DFT results

Calculations on Rb3ZnF6 (P-1, no. 2) with DFT-r2SCAN yield an elastic Debye temperature of 143.9 K.

Calculations on Ga5NP3As (Imm2) with GFN1-xTB (tight binding) yield an elastic Debye temperature of 354.2 K.

Calculations on CaIn2PbBr6 (R3, no. 146) with DFT-PBEsol yield an elastic Debye temperature of 106.6 K.

Calculations on ordered Ga0.5In0.5As0.5Sb0.5 (Pmm2, no. 25) with DFT-r2SCAN yield an elastic Debye temperature of 254.6 K.